* VF4 in P21/c, (20-1) surface, ending in F over F, F, V and F, from the bulk band edges: r2SCAN+U+rVV10 valence band maximum below the vacuum level 8.95 eV
* SrxY1−xPtSn (x = 0.25) in Pnma, random mixed crystal: r²SCAN volume per atom 22.4 Å^3/atom
* neodymium phosphide (NdP5) in P2_1/m, (110) surface, outermost layer P, subsurface P and P, from the bulk band edges: HSE (remark: 4f levels left out) valence band maximum below the vacuum level 5.41 eV
* YGe1−xSix (x = 0.767) in Cmcm, random mixed crystal: r²SCAN heat of formation -0.92 eV per atom
* manganese palladium oxide (MnPd2O6) in P-31m, (0001) surface, outermost layer 3 O, subsurface MnPd2: r2SCAN+rVV10 cleavage energy 26.8 meV/Å², direction-averaged surface stress (tensile positive) 0.3 N/m
* β-Ga2O3 in C2/m, S on O's site next to Zn on Ga's site: HSE (remark: S_O–Zn_Ga(+5) can rearrange into a lower defect; S_O–Zn_Ga(+5) has rearranged away from the named sites; S_O–Zn_Ga(+5) may not be converged; the host may rearrange around S_O–Zn_Ga(+5); shallow levels aren't counted) maximum stable charge 5 e
* calcium titanium oxide (Ca3Ti2O7) in Cmc2_1, substitutional Ni on the Ti site (Ni_Ti): r2SCAN with HSE06 band edges transition level ε(+2/+3) measured from the VBM 0.24 eV, transition level ε(+2/+3) measured down from the CBM 3.82 eV, transition level ε(0/+2) measured from the VBM 0.54 eV, transition level ε(0/+2) measured down from the CBM 3.53 eV, transition level ε(−1/0) measured from the VBM 1.98 eV, transition level ε(−1/0) measured down from the CBM 2.08 eV
* HgMgSi2P4 in I-4, Si vacancy (V_Si), site 2d at 0 0.5 0.75, in the growth that favours it most: r2SCAN with HSE06 band edges (remark: further charges may be stable) defect formation energy at the valence band maximum (q = +4) 1.21 eV, defect formation energy at the valence band maximum (q = +3) 0.95 eV, defect formation energy at the valence band maximum (q = +2) 0.71 eV, defect formation energy at the valence band maximum (q = +1) 1.57 eV, defect formation energy at the valence band maximum (q = 0) 2.29 eV, defect formation energy at the valence band maximum (q = -1) 3.93 eV
* Ag2SO3 in P2_1/c, substitutional Cl on the O site (Cl_O), site 4e at 0.31 0.69 0.47, in the growth that favours it most: r2SCAN with HSE06 band edges (remark: further charges may be stable) defect formation energy at the valence band maximum (q = +1) 0.09 eV, defect formation energy at the valence band maximum (q = 0) 1.60 eV, defect formation energy at the valence band maximum (q = -1) 3.83 eV
* intermetallic ZrNi2Al5 (101) in I4/mmm, outermost layer Al, subsurface Al and Ni and, on the other side, outermost layer Al, subsurface Ni: r²SCAN surface energy γ̄ (mean of top and bottom surfaces) 1.95 J/m^2, tensile surface stress averaged over both faces and all in-plane directions 1.3 N/m
* Pr5Si2O17Se3F in P-1, O vacancy (V_O), site 2i at 0.35 0.69 0.32: r2SCAN with HSE06 band edges (remark: further charges may be stable) emission FWHM at 300 K for hole capture in charge state 0 0.67 eV
* magnesium cadmium selenide (MgCdSe2) in P-4m2, substitutional F on the Se site (F_Se): r2SCAN+rVV10 with HSE06 band edges (remark: further charges may be stable) transition level ε(−1/+1) measured from the VBM 1.91 eV, transition level ε(−1/+1) measured down from the CBM 0.58 eV